Simulation summary

rev-vdW-DF2 gives the transition state for diffusion of F into the Ru/Si-terminated CsCl-type RuSi(110) surface (7 F adatoms per cell (9.6 per nm²), the least tightly bound one between its lowest-energy adsorbed and absorbed (up to 2.15 Å deep) states, the rest staying on the surface) (remark: the saddle leads to a state with a displaced host atom) a maximum host-atom displacement induced by all F atoms in the cell of 1.37 Å and an energy cost of the host-lattice distortion caused by all F atoms in the cell together of 8.04 eV.